Calculations on CsAuMgTe2 [Cmme] (+3% biaxial strain in the (010) plane, other dimensions held) with SevenNet-0 (machine-learned potential) yield a strain energy of 5.164 meV/atom and an avg. in-plane stress (+ = tension) of 0.666 GPa.
Calculations on lithium peroxide [No. 131] with WC (remark: doubtful: it includes the strain energy of another functional's geometry) yield a formation energy of -1.10 eV per atom. Experimentally, Li2O2 (P63/mmc) has a formation enthalpy of -636 kJ/mol (298 K).
Calculations on BaCa3Se4 [No. 123] (2 GPa) with r2SCAN+SOC yield a computed band-gap energy of 2.13 eV.
With PET-MAD-S 1.6 (machine-learned potential), we obtain for AuCuF6 [R-3] (remark: without LO-TO splitting) a highest phonon wavenumber at q = 0 (without LO–TO splitting) of 543 cm^-1.
Calculations on Ba2LaTaO6 [R-3] (+2.4% uniaxial strain along [1-100]) with MACE-MPA-0 (machine-learned potential) (remark: doubtful: the cells may differ in a second way, such as a distortion that only some of them made, so their differences needn't come from the stated change) yield a strain energy of 2.441 meV/atom and a uniaxial tensile stress (negative in compression) of 2.824 GPa.
With PBEsol, we obtain for CaCu3B [P-6m2] a formation energy of 0.15 eV per atom.
With PBEsol, we obtain for Tl3SbS3 [No. 160] a computed smallest direct gap of 1.169 eV.
Calculations on Ga2AsSb [No. 115] (+2.25% (001) biaxial strain, out-of-plane dimension fixed) with MVS yield a computed smallest direct gap of 1.306 eV. Experiment gives unstrained GaAs0.5Sb0.5 (alloy, F-43m) a band gap of 0.81 eV.